Formula; Space group; System; Method; Remark; Result
AgCu2Ni; I4/mmm; (100) facet, 3.7 Å thick layer; WC; doubtful; E_vac − EF 4.47 eV
IrMgRuSn; F-43m; -; LDA; doubtful: it includes the strain energy of another functional's geometry; enthalpy of formation -0.24 eV per atom
PtS4Se2Sn2; Cm; -; HISS; -; "calculated minimum vertical band gap 2.480 eV; directional harmonic mean hole mass ⟨1/mh*⟩⁻¹ 0.602 mₑ"
CuC4N2H4Cl2; C2/m; sheet, 2 layers; r2SCAN+D3(BJ); -; "directional harmonic mean hole mass ⟨1/mh*⟩⁻¹ 1.471 mₑ; maximum spin magnetic moment on a single atom 0.610 Bohr magnetons"